Simulation summary

According to MACE-MPA-0 (machine-learned potential), Ga_Cd (next to 6 S) in Cd4S3Te [No. 166] (sublattice concentration 1/16) has a substitutional energy of 0.4 eV.
According to SevenNet-l3i5 (machine-learned potential), Zn_Cu in L12 Au3Cu (sublattice concentration 1/8) has a substitutional energy of -0.6 eV.
According to GGA-PBEsol, Mo_W in D019 WIr3 (sublattice concentration 1/6) has a substitutional energy of 0.0 eV.
At the PBE+D3 level, C_As in Al4P3As [No. 38] (-1.2% biaxial strain in the (001) plane, 1/4 doping) shows a substitutional energy of 1.8 eV.
According to PBE+D3(BJ), Cl_Se (next to 3 Mo) in TaMoS2Se2 [No. 160] (sublattice concentration 1/8) has a substitutional energy of 0.3 eV.
At the GGA-PBEsol level, As_Sb in In2PSb [No. 115] (sublattice concentration 1/8) shows a substitutional energy of -0.4 eV.
According to PET-OMAD-S (machine-learned potential), Nb_W (site 3 of 3) in TaW3S8 [No. 25] (sublattice concentration 1/6) (remark: doubtful: it includes the strain energy of another functional's geometry) has a substitutional energy of -0.9 eV.
According to PBE+rVV10L, Al_Sn in berndtite (SnS2) [No. 164] (-1.6% biaxial strain in the (0001) plane, 1/18 doping) (remark: doubtful: it includes the strain energy of another functional's geometry) has a substitutional energy of -0.4 eV.